Computed values

Formula	Space group	Method	Remark	Formation energy referenced to the Fm-3m phases of Sc2CuAl and Sc2AgAl [meV atom⁻¹]
Sc-Cu-Ag-Al compound Sc8Cu3AgAl4	Pm-3m	SevenNet-l3i5 (machine-learned potential)	doubtful: the cell and its end members may not have kept one structure	-0.033